K2HgSnTe4 (space group I-42m)
functional: HSE06 hybrid DFT
magnetic moment: 0.00 μB per atom

KOsWO6 (space group Ima2)
functional: r2SCAN+rVV10
magnetic moment: 0.00 μB per atom